Computed values

An N atom (in C8H25N4Ti, which has no bond to the surface; bonded to H, 2 C and Ti) of reacted Ti(NMe2)4 (turned into C8H25N4Ti (with H from the slab, with no bond to the surface)) on H-covered Ru(0001) (θ = 1 ML, fcc sites) (surface coverage 0.99 nm⁻²) was studied in r2SCAN on r2SCAN+rVV10 geometries (remark: other products may be lower), where its Bader charge of N (ground state) equals -1.23 e.

Zn on La's site in hexagonal La2O3 (space group P-3m1) was studied in r2SCAN with HSE06 band edges (remark: this method missed its lab check on levels), where its zero phonon line (electron capture at charge 0) equals 4.51 eV, its relaxation energy (electron capture at charge 0) equals 1.70 eV, its mean phonon energy (electron capture at charge 0) equals 42 meV, its lower bound on the Huang Rhys factor (electron capture at charge 0) equals 40.6, its classical barrier to nonradiative capture (electron capture at charge 0) equals 1.16 eV and its emission width at 300 K (electron capture at charge 0) equals 0.77 eV.

the gas-phase reaction WF → W + F was studied in PBE0-D3(BJ) (remark: a ground state's spin is unsure), where its bond dissociation enthalpy at 298 K equals 504.7 kJ/mol and its reaction entropy at 298 K and 1 bar equals 94 J/(mol K).

monoclinic P21/c ZrO2 doped with 6.25% Te on the cation sites (fully relaxed Zr30Te2O64 supercell, one special quasi-random structure) was studied in DFT-PBEsol, where its mean static permittivity (at fixed strain) equals 21.9, its lowest principal static permittivity (at fixed strain) equals 18.4, its middle principal static permittivity (at fixed strain) equals 23.2 and its highest principal static permittivity (at fixed strain) equals 24.0.

Within r2SCAN ΔSCF on r2SCAN+rVV10 geometries, a C atom (bonded to 3 H and C; C-C 1.53 Å; 0.6 Å above the adsorbate-free surface's top heavy atom) of intact adsorbed GaEt3 on pristine am-InGaZnO4 surface (surface coverage 0.86 nm⁻²) (remark: its lab check passed, but had no case like this; one small patch, and a learned potential made the glass; partly dissociated, with a bond stretched by over 18%; at best metastable, as a reacted form is lower) is found to have a core-level C 1s binding energy (from the vacuum level of the adsorbate-free surface, calibrated to one measured line) of 290.01 eV.

Al(CH3)Cl2(ads) → Al(CH3)Cl(ads) + Cl(ads) on Al-terminated θ-phase CuAl2(001) was studied in harmonic transition-state theory on RPBE//rev-vdW-DF2, where its log10 of the forward rate constant in s⁻¹ (200 °C) equals 10.1, its log10 of the forward rate constant in s⁻¹ (300 °C) equals 10.6, its log10 of the forward rate constant in s⁻¹ (400 °C) equals 11.0, its log10 of the backward rate constant in s⁻¹ (300 °C, per site at unit coverages) equals 10.4 and its log10 of the reaction probability per collision from the gas (300 °C) equals 0.0.

Within RPBE ΔSCF on r2SCAN+rVV10 geometries, a surface Rh atom (bonded to 9 Rh, and to Cl of the adsorbate; level with the adsorbate-free surface's top heavy atom; one of 3 alike) beside the adsorbed product of the step AlCl3 → AlCl2* + Cl* on Rh(111) (clean surface) (surface coverage 1.01 nm⁻²) (remark: its lab check passed, but had no case like this; the product may have lower forms) is found to have a core-level Rh 3d5/2 binding energy (from the Fermi level, calibrated to one measured line) of 306.89 eV and a core-level Rh 3d5/2 binding-energy shift (relative to the substrate's own line) of -0.33 eV.

HfCl4 adsorbed on fluorinated α-Al2O3(0001), with 5.1 terminal F and 5.1 bridging F per nm² (coverage 0.73 per nm², intact) was studied in rev-vdW-DF2//r2SCAN+rVV10 (remark: not checked against measurements), where its adsorption energy (negative if bound) equals -0.87 eV.

Within ωB97M-V/SMD//B3LYP-D4 with no outer waters, the aqueous [Ge(C2O4)(OH)3(H2O)]⁻ ion (distorted octahedral, singlet, ligand bound by 2 carboxyl O; ligand, in any protonation state: oxalate) is found to have a Wiberg bond order from Ge to the ligand's carboxyl O of 0.45, a lowest Wiberg bond order from Ge to hydroxide of 0.67, a highest Wiberg bond order from Ge to hydroxide of 0.68 and a Wiberg bond order from Ge to water of 0.22.

an isolated pair of neutral Li and Cs atoms (lowest electronic state found, relative to the separate atoms) was studied in scalar-relativistic CCSD(T) (remark: not checked against measurements), where its interaction energy (0.35 Å apart) equals 965.1 eV, its interaction energy (0.4 Å apart) equals 701.7 eV, its interaction energy (0.45 Å apart) equals 526.9 eV, its interaction energy (0.5 Å apart) equals 404.1 eV, its interaction energy (0.6 Å apart) equals 245.8 eV and its interaction energy (0.7 Å apart) equals 154.4 eV.

Within HSE06 on r2SCAN geometries, an O vacancy holding one H (charge 0; as H on metal; the missing O was bonded to 1 Ga and 3 Zn; nearest metals Zn at 1.6 Å, Zn at 1.7 Å, Zn at 1.8 Å, Zn at 3.5 Å and Zn at 3.5 Å) in amorphous In-Ga-Zn oxide (In:Ga:Zn = 1:3:6) (remark: not checked against measurements; a learned potential made the glass; this form is never the stable one in HSE06) is found to have a standard deviation of the whole ESR pattern from In, Ga and H hyperfine splittings of 4.3 mT, a standard deviation of the whole ESR pattern from In, Ga and H hyperfine splittings (without the nucleus that adds most) of 2.1 mT and a participation ratio of the spin (as a share of a cell of about 150 atoms) of 0.041.

Within DFT-HSE06, N on Se's site in α-GeSe (space group Pnma) (remark: not converged with the cell's size; a charge may not be stable; not checked against measurements) is found to have an emission width at 300 K (electron capture at charge 0) of 0.35 eV.